With r2SCAN+rVV10, we obtain for Rh₃MnSb₄ (space group Pm, #6) a ρ of 9.13 g cm⁻³, an E_hull (compound itself excluded from the hull) of 80 meV/atom, an energy of cohesion of 4.45 eV/atom and a DOS at the Fermi level of 0.46 per eV per atom. Calculations on Mn4Rh2GaSi (space group P-4m2) with r²SCAN yield a calculated energy band gap of 0.0 eV. Calculations on Cu₂O₃ (space group C2/c, #15) with r2SCAN+U yield an average volume per atom of 10 Å^3/atom. With r2SCAN+rVV10, we obtain for TaGa₂Te₅ (space group P-1, #2) an average volume per atom of 32 Å^3/atom.